Computed values

formula & space group & method & distance to the next valence band [eV] \\
\hline
CsLiMgS₂ & #119 & r2SCAN+rVV10 & 0.00 \\
Al₄As₂O₉ & #55 & r2SCAN & 0.00 \\